First-principles data

cobalt pyroborate in C2, monoclinic by DFT (r2SCAN) → crystal density 3.06 g/cc, ΔE vs. competing phases 155 meV per atom, energy of cohesion 5.83 eV atom⁻¹
Na3Cu7S7 in R3m, rhombohedral by DFT (r2SCAN) → crystal density 4.19 g/cc, energy of cohesion 3.59 eV atom⁻¹, DOS at the Fermi level 0.604 per eV per atom
KScBr4 in P21/c, monoclinic by DFT (r2SCAN) → crystal density 3.32 g/cc, ΔE vs. competing phases 54 meV per atom, energy of cohesion 3.64 eV atom⁻¹
CrMn2FeP4 in Cc, monoclinic by DFT (r2SCAN) → crystal density 5.80 g/cc, energy of cohesion 4.02 eV atom⁻¹, DOS at the Fermi level 0.266 per eV per atom
InCr2TaO8 in Imm2, orthorhombic by DFT (r2SCAN) → crystal density 6.71 g/cc, ΔE vs. competing phases 120 meV per atom, energy of cohesion 5.63 eV atom⁻¹, DOS at the Fermi level 0.16 per eV per atom
K3V7O16 in Cm by r²SCAN+U → crystal density 2.49 g/cc, ΔE vs. competing phases 66 meV per atom
BeB11C3 in Cm, monoclinic by DFT (r2SCAN) → crystal density 2.42 g/cc, energy of cohesion 6.31 eV atom⁻¹, DOS at the Fermi level 0.21 per eV per atom
CrVO3 in R3c, rhombohedral by r²SCAN+U → crystal density 5.05 g/cc, ΔE vs. competing phases 3 meV per atom
CaNi5GeSi2 in Cmcm, orthorhombic by DFT (r2SCAN) → crystal density 6.13 g/cc, ΔE vs. competing phases -2 meV per atom, energy of cohesion 4.84 eV atom⁻¹, DOS at the Fermi level 0.44 per eV per atom
AgMn3CrSe5 in P3m1, trigonal by DFT (r2SCAN) → crystal density 5.11 g/cc, ΔE vs. competing phases 58 meV per atom, energy of cohesion 3.62 eV atom⁻¹
Cs2KOsO5F in P4mm, tetragonal by DFT (r2SCAN) → crystal density 4.97 g/cc, energy of cohesion 4.34 eV atom⁻¹
A15 Nb3Os in Pm-3n by DFT (r2SCAN) → crystal density 11.42 g/cc, energy of cohesion 7.16 eV atom⁻¹, DOS at the Fermi level 0.65 per eV per atom [experiment: density = 11.59 g/cm³]
MnNi4Ge in F-43m, cubic by r²SCAN+rVV10 → crystal density 8.42 g/cc, energy of cohesion 4.56 eV atom⁻¹, DOS at the Fermi level 0.851 per eV per atom
aluminum molybdate in R-3c, rhombohedral by r²SCAN+U → crystal density 3.24 g/cc, ΔE vs. competing phases -24 meV per atom
K2AuPSe4 in P21/m, monoclinic by r²SCAN+rVV10 → crystal density 4.54 g/cc, energy of cohesion 3.24 eV atom⁻¹
Ba2PtOsN2 in P-3m1, trigonal by r²SCAN+rVV10 → crystal density 7.30 g/cc, ΔE vs. competing phases 113 meV per atom, energy of cohesion 5.40 eV atom⁻¹